{"formula": "SnCuAg2(100)", "sg": "Pmmn, #59", "case": "thickness t = 4.7 Å", "xc": "RPBE", "density of states within about 0.2 eV of the Fermi level [states/eV per atom]": 0.545}
{"formula": "Cr3Te4", "sg": "C2/m", "case": "(110) surface, 3.7 Å film", "xc": "PBEsol", "density of states within about 0.2 eV of the Fermi level [states/eV per atom]": 0.458, "spin polarisation near the Fermi level [%]": 99.97, "largest spin moment on one atom [μB]": 3.539}
{"formula": "beta-iron monoboride(001)", "case": "thickness t = 4.0 Å", "xc": "r2SCAN", "density of states within about 0.2 eV of the Fermi level [states/eV per atom]": 0.332, "spin polarisation near the Fermi level [%]": -24.80, "largest spin moment on one atom [μB]": 2.629}
{"formula": "ZrMg", "sg": "R-3m, #166", "xc": "LDA", "density of states within about 0.2 eV of the Fermi level [states/eV per atom]": 0.612, "mean Fermi velocity [10⁵ m/s]": 4.252}
{"formula": "Cd2SnTe3", "sg": "I4/mmm, #139", "xc": "LDA", "density of states within about 0.2 eV of the Fermi level [states/eV per atom]": 0.296}
{"formula": "NiPtGe(100)", "sg": "Pmmn, #59", "case": "thickness t = 7.0 Å", "xc": "RPBE", "density of states within about 0.2 eV of the Fermi level [states/eV per atom]": 0.687}
{"formula": "nickel monoboride(001)", "sg": "Cmcm, #63", "case": "thickness t = 7.4 Å", "xc": "LDA", "density of states within about 0.2 eV of the Fermi level [states/eV per atom]": 0.324}
{"formula": "LaMg3", "sg": "Fm-3m, #225", "xc": "PBEsol", "density of states within about 0.2 eV of the Fermi level [states/eV per atom]": 0.485, "mean Fermi velocity [10⁵ m/s]": 5.829}
{"formula": "ordered Sn0.5Ge0.5(0001)", "sg": "R-3m, #166", "case": "slab thickness 21.5 Å, H-passivated", "xc": "PBEsol", "density of states within about 0.2 eV of the Fermi level [states/eV per atom]": 0.035}
{"formula": "ReTi", "case": "thin film exposing the (010) face, ~9 Å thick ({110} of the parent cubic lattice), outermost Ti replaced by Al", "xc": "LDA", "density of states within about 0.2 eV of the Fermi level [states/eV per atom]": 0.752}
{"formula": "TiSi", "case": "(010) film, about 8 Å thick, with Nb for the outermost Ti", "xc": "PW91", "density of states within about 0.2 eV of the Fermi level [states/eV per atom]": 0.787}
{"formula": "AlAu(001)", "sg": "Pnma, #62", "case": "thickness t = 6.3 Å", "xc": "PBEsol", "density of states within about 0.2 eV of the Fermi level [states/eV per atom]": 0.345}
{"formula": "delafossite CoPdO2(11-20)", "case": "thickness t = 5.6 Å", "xc": "PBEsol", "density of states within about 0.2 eV of the Fermi level [states/eV per atom]": 0.665}
{"formula": "WTiC2", "sg": "R-3m, #166", "xc": "r²SCAN+SOC", "density of states within about 0.2 eV of the Fermi level [states/eV per atom]": 0.285, "mean Fermi velocity [10⁵ m/s]": 6.447}
{"formula": "InAuMnZr(110)", "sg": "P4mm, #99", "case": "thickness t = 9.8 Å", "xc": "PBE", "density of states within about 0.2 eV of the Fermi level [states/eV per atom]": 0.750, "spin polarisation near the Fermi level [%]": -32.49, "largest spin moment on one atom [μB]": 3.557}
{"formula": "D022 vanadium trialuminide", "xc": "PBEsol", "remark": "doubtful", "density of states within about 0.2 eV of the Fermi level [states/eV per atom]": 0.214}
{"formula": "ThAl2", "sg": "P6/mmm", "case": "(11-20) surface, 4.4 Å film", "xc": "BLYP", "density of states within about 0.2 eV of the Fermi level [states/eV per atom]": 1.433}
{"formula": "HfTeS2", "sg": "P2_1/m, #11", "case": "ultrathin sheet, 2-layer slab", "xc": "vdW-DF-cx", "density of states within about 0.2 eV of the Fermi level [states/eV per atom]": 0.135}
{"formula": "palladium", "case": "thin film exposing the (10-10) face, roughly 9 angstroms thick", "xc": "PBEsol", "density of states within about 0.2 eV of the Fermi level [states/eV per atom]": 1.663}
{"formula": "dhcp cobalt(0001)", "sg": "P6_3/mmc, #194", "case": "thickness t = 9.9 Å", "xc": "AM05", "density of states within about 0.2 eV of the Fermi level [states/eV per atom]": 0.964, "spin polarisation near the Fermi level [%]": -64.68, "largest spin moment on one atom [μB]": 1.648}
{"formula": "CoPtO2(11-20)", "sg": "R-3m, #166", "case": "thickness t = 7.1 Å", "xc": "PBE", "density of states within about 0.2 eV of the Fermi level [states/eV per atom]": 0.582}
{"formula": "FePdNi", "sg": "Imm2", "xc": "BLYP", "density of states within about 0.2 eV of the Fermi level [states/eV per atom]": 0.691, "mean Fermi velocity [10⁵ m/s]": 3.918, "spin polarisation near the Fermi level [%]": -60.12, "largest spin moment on one atom [μB]": 2.913}
{"formula": "Nb2CO(11-20)", "sg": "P-6m2, #187", "case": "thickness t = 9.0 Å", "xc": "PBE", "density of states within about 0.2 eV of the Fermi level [states/eV per atom]": 0.645}
{"formula": "Cu3InO2(0001)", "sg": "R-3m, #166", "case": "thickness t = 9.7 Å", "xc": "PBE+D3", "density of states within about 0.2 eV of the Fermi level [states/eV per atom]": 0.060}
{"formula": "ordered Hf0.5Ti0.5GaAs", "sg": "C2, #5", "xc": "r2SCAN", "density of states within about 0.2 eV of the Fermi level [states/eV per atom]": 0.294}
{"formula": "NiCu3(111)", "sg": "Pm-3m, #221", "case": "thickness t = 4.1 Å", "xc": "WC", "density of states within about 0.2 eV of the Fermi level [states/eV per atom]": 0.688}
{"formula": "Ir3Hf(111)", "sg": "Pm-3m, #221", "case": "thickness t = 6.8 Å", "xc": "PBEsol", "density of states within about 0.2 eV of the Fermi level [states/eV per atom]": 1.121}
{"formula": "Mo3TaN4", "sg": "C2/m, #12", "xc": "PBEsol", "density of states within about 0.2 eV of the Fermi level [states/eV per atom]": 0.464}
{"formula": "CoFe3(010)", "sg": "Cmmm, #65", "case": "thickness t = 8.1 Å", "xc": "LDA", "density of states within about 0.2 eV of the Fermi level [states/eV per atom]": 1.083, "spin polarisation near the Fermi level [%]": -40.92, "largest spin moment on one atom [μB]": 2.659}
{"formula": "FeNi(100)", "sg": "Pmmn, #59", "case": "thickness t = 6.3 Å", "xc": "PBEsol", "density of states within about 0.2 eV of the Fermi level [states/eV per atom]": 1.102, "spin polarisation near the Fermi level [%]": -69.62, "largest spin moment on one atom [μB]": 2.929}
{"formula": "PdCoGe2(100)", "sg": "Pmn2_1, #31", "case": "thickness t = 6.8 Å", "xc": "r2SCAN", "density of states within about 0.2 eV of the Fermi level [states/eV per atom]": 0.521}
{"formula": "TiBr3", "sg": "P-1", "case": "sheet, 1 layer", "xc": "LDA", "remark": "doubtful", "density of states within about 0.2 eV of the Fermi level [states/eV per atom]": 0.589, "spin polarisation near the Fermi level [%]": 99.59}